Simulation summary

r2SCAN run on Br-doped ZnO (P63mc, 1.39% of O sites substituted, 5.9×10²⁰ cm⁻³), periodic array of neutral dopants, at the undoped r2SCAN lattice, no spin-orbit coupling (remark: not checked against measurements) finished: number of free electrons per dopant = 1
r2SCAN+rVV10 run on OH-covered a-SiO2 with 4.1 OH sites per nm², reaction (O)2SiH(NMe2)* + H2O → (O)2SiH(OH)* + HNMe2 (co-reactant's ligand exchange; following O-H* + SiH(NMe2)3 → O-SiH(NMe2)2* + HNMe2 and then O-H* + O-SiH(NMe2)2* → (O)2SiH(NMe2)* + HNMe2; the grafted Si is bonded to two O of the surface), 1.45 nm² cell (remark: one patch of a glass that a learned potential made; charges from the smooth valence density) finished: Bader charge of the reacting Si atom at the transition state = 3.04 e, Bader charge of the reacting N atom at the transition state = -1.47 e, Bader charge of the reacting O atom at the transition state = -1.32 e, Bader charge of the reacting H atom at the transition state = 0.56 e
DD-r2SCAN run on beta-gallia [C2/m], pair made of a missing oxygen atom and carbon replacing oxygen (v(O)–C(O)), on the O site with 4 Ga neighbours at a mean 2.01 Å and the O site with 3 Ga neighbours at a mean 1.87 Å, net spin 1 μB at charge -1 and 0 μB at charge -2, in a metastable form at charge -1 (remark: one charge is never the lowest (negative U); the host also self-traps holes; such barriers missed their lab check, and real ones can be far lower) finished: Marcus capture barrier (hole capture at charge -2) = 1.41 eV
r2SCAN run on a C dangling bond (backed by three Si) near the interface of nitrided SiO2 on the polar faces of 4H-SiC, 0.9 Å into the 4H-SiC from interface 2, the C face, (000-1), of 4H-SiC against nitrided SiO2, total charge 0, reaction: C-H + H′2 → C-H′ + HH′ (remark: one path at one site in one model; only H's modes are counted; the same calculation in HSE06 missed its lab check) finished: zero-point correction to the forward barrier (with hydrogen) = -0.146 eV, zero-point correction to the forward barrier (with deuterium) = -0.103 eV, zero-point correction to the reverse barrier (with hydrogen) = -0.145 eV, zero-point correction to the reverse barrier (with deuterium) = -0.103 eV, zero-point correction to the reaction energy (with hydrogen) = 0.000 eV, zero-point correction to the reaction energy (with deuterium) = 0.000 eV
r2SCAN+rVV10 run on bare (111)-oriented platinum surface, surface Pt atom (bonded to 9 Pt, and to Cl and Mo of the adsorbate; 0.1 Å above the adsorbate-free surface's top heavy atom) beside intact adsorbed MoO2Cl2, coverage 0.94 per nm² (remark: partly dissociated, with a bond stretched by over 18%) finished: shortest bond length Pt-Pt = 2.74 Å, longest bond length Pt-Pt = 2.93 Å, bond length Pt-Cl (to the adsorbate) = 2.53 Å, bond length Pt-Mo (to the adsorbate) = 3.00 Å
r2SCAN on r2SCAN+rVV10 geometries run on clean α-Al2O3(0001) surface, Cl atom (bonded to Nb, and to Al of the surface; one of 3 alike) of intact adsorbed NbCl5, coverage 0.73 per nm² (remark: at best metastable, as a reacted form is lower) finished: Bader charge of Cl (ground state) = -0.66 e, Bader charge of Cl (with the core hole, counting its charge) = 0.01 e, adsorbate's gain of Bader electrons with the core hole (which overstates the charge transfer) = 0.22, range of the initial-state Cl 2p3/2 shifts over the like atoms (highest less lowest) = 0.23 eV
r2SCAN-D4/SMD//B3LYP-D4 with no outer waters run on the aqueous equilibrium [TaO(H3SiO4)(OH)3(H2O)]⁻ + H4SiO4 ⇌ [Ta(H3SiO4)2(OH)4]⁻ + H2O, ligand, in any protonation state: silicate (remark: not checked against measurements, and ωB97M-V/SMD's mean absolute error on binding constants is 9.3 log units) finished: log10 of the equilibrium constant at 25 °C = 5.5
HSE06 run on an O vacancy holding one H in amorphous In-Si-Zn oxide (In:Si:Zn = 3:1:2), mean over sites (remark: a learned potential made the glass; not checked against measurements) finished: reaction energy per H of filling the vacancy from H2 gas (negative if favourable) (charge 0 when empty and +1 when filled, Fermi level at the conduction band minimum) = -0.23 eV, reaction energy per H of filling the vacancy from H2 gas (negative if favourable) (charge +2 when empty and +1 when filled, Fermi level at the conduction band minimum) = -0.50 eV
binary-encounter-Bethe (BEB) theory on G0W0 levels//ωB97X-D3(BJ) run on gaseous Mg(OH)(dmap), name: (1-dimethylamino-2-propoxo)(hydroxo)magnesium (remark: not checked against measurements) finished: total electron-impact ionization cross section at 70 eV = 23.0 Å², total electron-impact ionization cross section at 100 eV = 22.6 Å², total electron-impact ionization cross section at 200 eV = 18.1 Å², total electron-impact ionization cross section at 500 eV = 10.7 Å², total electron-impact ionization cross section at 1000 eV = 6.53 Å²
r2SCAN run on amorphous In-Zn oxide (In:Zn = 1:1), O atom (bonded to 1 In and 3 Zn; 3.14 Å from the defect) at an O vacancy with one H 2.3 Å away (charge -1; as H on metal; the missing O was bonded to 1 In and 3 Zn; the metals nearest to the vacant site are In at 1.9 Å, Zn at 2.0 Å, Zn at 2.2 Å, Zn at 2.2 Å and In at 3.0 Å) (remark: not checked against measurements; a learned potential made the glass; it may ionize in a larger cell; metals trap two of the electrons, and in HSE06 such forms are almost never as stable as charge +1; without the cell's charged background, about 0.2 eV higher per unit of positive charge; with the core hole its sign may differ) finished: initial-state O 1s binding-energy shift (relative to its element's mean in the defect-free film) = -0.06 eV, initial-state O 1s binding-energy shift (relative to the same atom without the defect) = 0.12 eV
PBEsol on r2SCAN+rVV10 geometries run on a free-standing (110) film of 6 cation layers cut from tetragonal (P42/nmc) Hf0.5Zr0.5O2, indexed on a 3.6 × 3.6 × 5.2 Å cell, Hf and Zr in alternate planes, with 2 H2O taken up on each face per 26 Å² cell (remark: the same calculation in r2SCAN+rVV10 missed its lab check; the bare film is only metastable; it may have no barrier to the lower form; only metastable) finished: energy change from the bare film (per H2O taken up, negative if favorable) = -1.780 eV
r2SCAN run on indium(III) phosphide, pair made of hydrogen at an interstitial site and boron replacing indium (H(i)–B(In)), charge +1, C3v symmetry, local vibrational mode: the 7th highest of 10, mostly of atoms other than the defect's H and B, 2-fold degenerate, in a phonon gap (remark: its lab check passed, but had no case like this) finished: harmonic wavenumber = 253 cm-1